Calculated properties

## amorphous InGaZnO4 (a-InGaZnO4), Ga atom (bonded to 5 O; to 4 O without the defect; 3.79 Å from the defect) at an O vacancy (charge +2; the missing O was bonded to 1 Ga and 2 Zn; nearest metals Zn at 2.0 Å, Zn at 2.0 Å, Ga at 2.6 Å, Ga at 2.9 Å and In at 3.7 Å)
LAK on r2SCAN geometries results
remark: such values missed their lab check; a learned potential made the glass; includes a lasting rearrangement of the glass; the sign means little, as η is near 1
nuclear quadrupole coupling constant C_Q of ⁷¹Ga: 22.2 MHz